Simulation summary

formula  symmetry  case  theory  remark  result
4H-silicon carbide  P63mc  C_Si-H_i pair, lowest-energy structure taken separately for each charge  HSE06 hybrid DFT  not checked against measurements  ΔV_rel (q = +1, EF = EV) -3.6 Å^3; relaxation volume in charge state +1 with the Fermi level at the conduction band minimum -3.3 Å^3; formation energy shift per percent of tensile biaxial (001) strain, q = +1, at EF = EV -6 meV/%; dE_f/dε for uniaxial stress ∥ [100] (ε > 0 in tension, q = +1, EF = E_VBM, min. over orientations) -54 meV/%; strain coefficient of the formation energy (tension positive) for uniaxial loading along [100] with free lateral relaxation, most positive over orientations, charge +1, Fermi level at EV 102 meV/%
bare (111)-oriented rhodium surface  -  N atom (bonded to O, and to 3 Rh of the surface) of intact adsorbed NO, areal coverage of 1.01 per square nanometer  PBEsol ΔSCF on r2SCAN+rVV10 geometries  -  N 1s binding energy (referenced to the Fermi level, calibrated to one measured line) 400.54 eV